Calculated properties

Within r2SCAN meta-GGA, an O3≡Si• dangling bond near the SiO2/Si0.75Ge0.25(001) interface, with the Si0.75Ge0.25 pseudomorphically strained to Si (3.6 Å into the amorphous SiO2 from interface 2, total charge 0, reaction: Si-F + H2O → Si-OH + HF) (remark: one path at one site in one model; the products have a lower arrangement; not checked against measurements) is found to have an energy of the final state with respect to the neutral passivated site alone and a free H2O molecule of 0.38 eV.